DFT results

Q: What does HSE give for a Si dangling bond (backed by two Si and one O) with added OH near the interface of HfO2 on Si(001) (0.6 Å into the Si from interface 2, the lower (001) face of Si against HfO2) (remark: one site in one model; shallow levels aren't counted; a lower structure may be missing)?
A: The stable charge across the gap of Si is 0.00 e.

Q: What does HSE give for an O dangling bond (backed by one Si) near the interface of SiO2 on Si(111) (distance from interface 1 into the amorphous SiO2: 4.2 Å) (remark: one site in one model; shallow levels aren't counted; the defect moves or rebonds away from this site; a metastable neutral radical may be missing)?
A: The stable charge across the gap of Si is 1 e.

Q: What does HSE give for a complex of added F and an N dangling bond (two Si nearest neighbors) in the vicinity of the Si4O5N2/Si(001) interface (distance from interface 2 into the amorphous Si4O5N2: 4.5 Å) (remark: one site in one model; shallow levels aren't counted; a lower structure may be missing)?
A: The stable charge across the gap of Si is 0.00 e.

Task: estimate the r²SCAN result for an O vacancy near the interfaces of HfO2 over SiO2 on Si(110) (1.0 Å into the amorphous SiO2 from interface 2, the first interface of SiO2 with HfO2, at a site bonded to 2 Hf + 1 Si) (remark: one site in one model; shallow levels aren't counted).
Answer: stable charge across the gap of Si 0.00 e